* bare NiAl(110), surface Al atom (bonded to 8 Ni and 5 Al, and to N of the adsorbate; 2.0 Å below the adsorbate-free surface's top heavy atom) beside reacted NF3 (split into N (on Al and Ni) and 3 × F (on Al)), coverage 1.08 per nm²: r2SCAN+rVV10 (remark: other products may be lower) distance from Al to its nearest bonded Ni neighbour 2.47 angstrom, longest Al–Ni bond 2.58 angstrom, shortest Al–Al bond length 2.92 angstrom, longest Al–Al bond length 3.00 angstrom, r(Al_surf–N_ads) 2.05 angstrom